DFT results

surface step Ir(CH2CHCH2)(CO)3* + H* → Ir(CO)3* + CH3CHCH2* on the (111) face of iridium by rev-vdW-DF2 (remark: the saddle is only one stage's, and another may be higher; a lower path, on which other bonds change too, may exist; the barrier may be far too high, as the path may not begin at the reactant's lowest pose; DFT didn't follow the whole path) → Ir-C distance in the transition state (breaking bond) 3.23 Å, C-H distance in the transition state (forming bond) 1.11 Å, magnitude of the transition state's imaginary frequency (rigid slab) 49 cm-1, net Bader charge on the adsorbate in the transition state -0.35 e, zero-point correction to the forward barrier 0.01 eV
H-covered (0001) surface of the 4H polytype of SiC, with bilayer steps, reaction H* + H* → H2(g) (recombinative desorption) at an atom of a step's edge and the lower terrace's nearest (C-H and Si-H), 2.62 nm² cell by r2SCAN+rVV10 → zero-point correction to the activation barrier -0.21 eV, zero-point correction to the reaction energy (to the separated products) -0.28 eV
CH3NCH2 on Al/Sc-terminated Al3Sc(111) by detailed balance with unit sticking on RPBE//rev-vdW-DF2 (remark: the same calculation in rev-vdW-DF2 missed its lab check on binding energies) → log10 of the desorption rate constant in s⁻¹ (200 °C) 6.9, log10 of the desorption rate constant in s⁻¹ (300 °C) 8.8, log10 of the desorption rate constant in s⁻¹ (400 °C) 10.0
gaseous Ru(CO)(PH3)⁺, doublet, cation of: carbonyl(phosphine)ruthenium by ωB97M-V//ωB97X-D3(BJ) → electronic energy of the quartet relative to the doublet 0.27 eV